{"compound": "TaSiC2", "space_group": "#186", "system": "50% unlike-species pairs, P3m1 ordering", "method": "r²SCAN", "remark": "doubtful: it includes the strain energy of another functional's geometry", "energy per atom referenced to the P3m1-ordered phase with 25% unlike pairs [meV/atom]": 97.04}